DFT results

| compound | space group | method | result |
|---|---|---|---|
| vanadium indium carbide V5InC2 | Immm, No. 71 | LDA | D(E) averaged from about 0.4 eV below to about 0.4 eV above E_F 0.668 states/eV per atom |
| Sc-Zn-Al compound Sc6ZnAl5 | Cmmm, No. 65 | GGA-PBEsol | atomic volume 18.6 Å3/atom |